{"compound": "K3LiVO4", "space_group": "No. 15", "method": "PBE+U", "net spin moment [μ_B/atom]": 0.11}
{"compound": "MnCoV2O6", "space_group": "No. 146", "method": "r2SCAN", "net spin moment [μ_B/atom]": 1.00}
{"compound": "MgSc2HfO6", "space_group": "No. 44", "method": "SevenNet-l3i5+D3(BJ) (machine-learned potential)", "formation energy per atom [eV/atom]": -3.28}
{"compound": "AgIn2Ge2", "space_group": "I41/amd", "method": "PBE", "remark": "doubtful", "density of states within about 0.2 eV of the Fermi energy [states/eV per atom]": 0.420}